Calculated properties

1. TlAg2PbF8 (space group P2/m): r²SCAN atomic volume 14.7 A^3/atom
2. CaLa2Se4 (space group Fd-3m): r2SCAN+rVV10 11 component of the elastic stiffness tensor in Voigt notation 54.5 GPa, 12 component of the elastic stiffness tensor in Voigt notation 43.0 GPa, 44 component of the elastic stiffness tensor in Voigt notation 15.8 GPa
3. V-Mo compound V3Mo8 (space group C2/m): r²SCAN hyperbolic window width 0.00 eV, ⟨ε2^inter⟩ (800–2500 nm) 37
4. RuGe2 (space group C2/m): r²SCAN electronic density of states at the Fermi level N(EF) 0.16 per eV per atom